DFT results

HSE06 ΔSCF on r2SCAN+rVV10 geometries run on amorphous SiO2 surface with OH at an areal density of 4.1 nm⁻², C atom (in a molecule with no bond to the surface; bonded to 3 H and C; one of 2 alike) of intact adsorbed Hf(MeCp)2Me(OMe), adsorbate coverage of 0.69 per nm² (remark: not checked against measurements; one small patch, and a learned potential made the glass; the surface is metastable, as it has a lower form) finished: core-level C 1s binding-energy shift (relative to C bonded to 3 H and C in gaseous Hf(MeCp)2Me(OMe)) = -0.12 eV